Calculated properties

According to DFT-r2SCAN, SrLa2Pd9 (space group No. 166) has an avg. Bader vol. (Sr) of 17.9 Å^3, an avg. Bader vol. (La) of 20.8 Å^3 and an avg. Bader vol. (Pd) of 19.1 Å^3.